| compound | symmetry | case | theory | work function φ [eV] |
|---|---|---|---|---|
| ZrTi2Ge | P42/n | (101) surface | r2SCAN+rVV10 | 3.80 |
| La2Cu2Al | Immm | (112) slab | r2SCAN+rVV10 | 3.31 |
| ZrTa2Al4 | I4/mmm | (100) surface | DFT-r2SCAN | 4.43 |
| Nb3Mo | Fm-3m | (210) slab | DFT-r2SCAN | 3.95 |
| MnP-type palladium monogermanide | Pnma | (111) slab | DFT-r2SCAN | 4.66 |
| Sc2InTe | P6_3/mmc | (10-10) slab | r2SCAN+rVV10 | 3.47 |
| Zr6C5O | C2/m | (131) slab | DFT-r2SCAN | 3.12 |
| antiperovskite La3SnN | - | (211) slab | DFT-r2SCAN | 2.40 |
| Sc3Tc | P6_3/mmc | (20-21) slab | r2SCAN+rVV10 | 3.38 |
| Hf2ZnAl5 | Pbam | (010) slab | DFT-r2SCAN | 4.14 |
| Ru2NbSi | Fm-3m | (110) surface | DFT-r2SCAN | 4.34 |
| Zr5N2 | C2/c | (111) slab | DFT-PBEsol | 3.35 |
| Zr2ZnGa2 | P4/mbm | (201) slab | DFT-r2SCAN | 4.31 |
| La3GaO | Pm-3m | (310) slab | r2SCAN+rVV10 | 2.85 |
| Y4TlS2 | Cmcm | (012) slab | r2SCAN+rVV10 | 3.68 |
| Sm3GaC | Pnma | (100) slab | DFT-r2SCAN | 2.23 |
| CaScBi | I4/mmm | (001) slab | DFT-PBEsol | 2.24 |
| ScHf2Sb | Cmcm | (010) surface | DFT-PBEsol | 2.95 |
| W3B | Cmcm | (131) surface | DFT-r2SCAN | 4.52 |
| K2Si | R-3m | (01-18) slab | r2SCAN+rVV10 | 2.26 |
| MnFeCo2 | Fm-3m | (331) slab | DFT-r2SCAN | 4.32 |
| NaAu4In2 | I4/mmm | (001) slab | DFT-r2SCAN | 4.30 |
| Pd13Si2 | P-1 | (012) slab | DFT-r2SCAN | 4.84 |
| GdSb2 | Cmce | (112) slab | r2SCAN+rVV10 | 4.34 |